Crystal & Symmetry & System & Functional & Remark & Conduction band minimum below the vacuum level [eV] \\
\hline
ordered Cd$_{0.8}$Zn$_{0.2}$Te & Imm2, orthorhombic & (100) surface plane, 6.9 Å film & DFT (PBE) & - & 3.78 \\
3R-WS2 & R3m & sheet, 2 layers & DFT-LDA & doubtful & 4.08 \\
lautite (CuAsS) & - & (100) surface plane, 11.3 Å film & BLYP & - & 3.87 \\
InS & - & sheet & r2SCAN meta-GGA & - & 4.38 \\
ordered W$_{0.5}$Mo$_{0.5}$O$_{3}$ & Pmn2$_{1}$, orthorhombic & sheet, 1 layer & r2SCAN meta-GGA & doubtful & 7.11 \\
HfGeO$_{4}$ & Cmmm, orthorhombic & (100) surface plane, 12.9 Å film & HSE06@PBE & - & 6.20 \\
In2TeSe & R3m & sheet, 3 layers & PBEsol+D3(BJ) & doubtful & 4.38 \\
ordered In$_{0.5}$Ga$_{0.5}$Se & P3m1, trigonal & sheet, 3 layers & PBE0@PBE & doubtful & 4.32 \\